Compound  System  Method  Remark  Isotropic ²⁹Si hyperfine coupling a [MHz]  Axial ²⁹Si hyperfine coupling b (A∥ = a + 2b) [MHz]
diamond cubic Si  Be_i, charge +1, spin 1/2, about D3d symmetry, nucleus: Si with 4 Si at 2.35 to 2.37 Å, 4.47 Å from the atom with the most spin, mean of 6 alike  HSE  the isotropic part lacks core polarization  -19.9  0.39
3C-SiC  Cu_Si, 3C polytype, charge 0, spin 3/2, about Td symmetry, nucleus: Si with 4 C at 1.89 Å, 5.34 Å from the atom with the most spin, mean of 12 alike  DD-PBE0 on HSE06 geometries  the isotropic part lacks core polarization  0.84  -0.11
beta-Si3N4  Ti_Si–Al_Si center, charge 0, spin 1/2, about C1 symmetry, nucleus: Si with 4 N at 1.72 to 1.77 Å, 1.77 Å from the atom with the most spin, the higher in isotropic coupling's size of 2 such  DD-PBE0 on HSE06 geometries  the isotropic part lacks core polarization  25.3  0.17
sinoite (Si2N2O)  Mn_Si, charge 0, spin 3/2, about C1 symmetry, nucleus: Si with 1 O at 1.62 Å and 3 N at 1.72 to 1.73 Å, 3.13 Å from the atom with the most spin  PBEsol on HSE06 geometries  the isotropic part lacks core polarization  -10.0  -0.91
hafnon (HfSiO4)  H_i–F_O center, charge +1, spin 1/2, about C1 symmetry, nucleus: Si with 3 O at 1.60 to 1.61 Å and 1 F at 1.70 Å, 1.98 Å from the atom with the most spin  HSE  this charge is never the stable one; the isotropic part lacks core polarization  23.2  -3.52